Computed values

Formula  Space group  System  Functional  m*_DOS,e (HSE06) [m₀]
monoclinic Ba2Ge3SiO10  C2/m, monoclinic  -  HSE06 with spin-orbit coupling where it matters, at 300 K  0.37
delafossite AgScO2  R-3m, rhombohedral  -  HSE06 with spin-orbit coupling where it matters, at 300 K  0.77
monoclinic SrC2  -  -  HSE06 with spin-orbit coupling where it matters, at 300 K  0.58
triclinic Po4O4(SeO3)(TeO3)3  P1, triclinic  carriers: electrons  HSE06 with spin-orbit coupling where it matters, at 300 K  0.70
mullite-type Bi2Al4O9  -  -  HSE06 with spin-orbit coupling where it matters, at 300 K  0.69
PoTeO4  P21/c  carriers: electrons  HSE06 with spin-orbit coupling where it matters, at 300 K  1.96
tetragonal Ca3CdO4  I4/mmm, tetragonal  -  HSE06 with spin-orbit coupling where it matters, at 300 K  0.35
tetragonal Mg2ZnO3  I4/mmm, tetragonal  -  HSE06 with spin-orbit coupling where it matters, at 300 K  0.32